Computed values

wurtzite gallium nitride, nitrogen-on-gallium antisite defect, charge +1, spin 1/2, about C3v symmetry, nucleus: N with 3 Ga at 1.87 Å, 2.5 Å from the atom with the most spin / hybrid DFT (HSE06) / integrated p spin density inside the atomic PAW sphere 0.139 electrons